DFT results

crystal  system  method  remark  Ga 2p binding energy shift scatter (1σ, 7 sites where the selected atom is Ga) [eV]
amorphous InGaZnO4 of low density (5.53 g/cm³)  metal with a share of the trapped electrons at interstitial H (charge -1; with two electrons trapped on metals)  r2SCAN ΔSCF  not checked against measurements; a learned potential made the glass; some sites may ionize in a larger cell; most sites include a lasting rearrangement of the glass; most sites are probably less stable than at charge +1  0.38